Calculated properties

Formula; Symmetry; Case; Functional; Remark; Result
antipolar orthorhombic Hf0.5Zr0.5O2 (Pbca) with 3.12% N substitution on the anion sublattice and 1.56% compensating vacancies on the O sublattice; -; film constrained in plane to the (001) net of the polar phase, biaxially strained by -2%, own lowest-energy orientation, alloy modeled by one Hf16Zr16O61N2 SQS; LDA; not checked against measurements; energy relative to the polar orthorhombic Pca2_1 film -44.8 meV per formula unit
reaction CH2CHCH(CH2)O* + O* → CH2CCH(CH2)O* + OH* on the Rh(100) surface; -; -; RPBE//rev-vdW-DF2; -; barrier height from the separately adsorbed reactants 1.29 eV
bare α-Al2O3(0001); -; "band of the antisymmetric deformation of CH3 bonded to N (mixed with the umbrella of CH3 bonded to N; 8 modes per cell) at the reacting site after the step SiMe2(NMe2)2 → SiMe2(NMe2)* + NMe2*, 1.4 nm² cell"; PBEsol; "such values missed their lab check in r2SCAN+rVV10; other bonds also changed, which the equation doesn't show; the product may have lower forms"; intensity-weighted centroid of the harmonic frequencies 1425 cm⁻¹
gas-phase addition Mo((CH3)3CN)2(N(CH3)2)2 + BH3 → MoH(BH2NC(CH3)3)((CH3)3CN)(N(CH3)2)2; -; -; ωB97X-D3(BJ); a species has a lower, rearranged form; "Hirshfeld atomic charge q(Mo) in the product 0.74 e; Hirshfeld atomic charge q(B) in the product 0.08 e"
amorphous In-Ga-Zn oxide (In:Ga:Zn = 1:1:4); -; "O atom (bonded to 1 In, 1 Ga and 1 Zn; 3.23 Å from the defect) at an O vacancy holding one H (charge +1; as H on metal; the missing O was bonded to 2 In and 2 Zn; nearest metals In at 1.9 Å, Zn at 2.0 Å, Zn at 2.2 Å, In at 3.0 Å and Ga at 3.0 Å)"; r2SCAN; "not checked against measurements; a learned potential made the glass; without the cell's charged background, about 0.2 eV higher per unit of positive charge; with the core hole its sign may differ"; "initial-state oxygen 1s core-electron binding energy minus its mean value in the film without defects 0.26 eV; initial-state oxygen 1s core-electron binding energy minus that of the same atom without the defect 0.61 eV"
Ru-Al compound RuAl; Pm-3m; Re substitutional on Ru (Re_Ru); r2SCAN; -; "partial charge on rhenium from Bader analysis -1.72 e; local magnetic moment on Re 0.9 μ_B; closest Re-Al contact 2.66 Å; closest Re-Ru contact 2.90 Å"
HfO4Si; I41/amd; Si-on-Hf antisite neighboring a Si-on-Hf antisite (Si_Hf–Si_Hf), charge +3, C1 symmetry, local vibrational mode: the 4th highest of 4 found about its light atoms, in a phonon gap; r2SCAN; "further local modes may be missing; may lie within the host's longitudinal optical band"; "mode kinetic energy fraction on O at 1.68 Å from the defect's Si 0.02; angle of the mode eigenvector to the crystallographic c axis at one of the defect's two silicon atoms 43 °"
amorphous Ga-Zn oxide (Ga:Zn = 5:1); -; "O atom (of a hydroxyl; neighbours Ga at 1.85 Å (which has 4 O), Zn at 2.12 Å (4 O); H at 0.982 Å; 0.98 Å from the defect) at interstitial H (charge +1; as a hydroxyl; nearest metals Ga at 2.3 Å, Zn at 2.4 Å, Zn at 2.8 Å, Ga at 3.0 Å and Ga at 3.3 Å), 1 eV broadening, energy scale calibrated to ZnO's measured peak"; LAK with a full core hole on r²SCAN geometries; "not checked against measurements; a learned potential made the glass"; "absolute height of the 1st of 2 peaks in the oxygen K-edge absorption spectrum 1.29 Mb; absolute height of the 2nd of 2 peaks in the oxygen K-edge absorption spectrum 0.83 Mb"